First-principles data

## O at the Σ11 STGB (boundary plane (113), tilt axis [1-10]) in fcc Cu, solute in interstitial positions, 3.14 per nm² of boundary area
r²SCAN results
closest O-Cu approach: 2.03 angstrom
Bader charge q_B of the O impurity: -1.15 e
GB expansion along the plane normal, referenced to the clean GB: 0.14 angstrom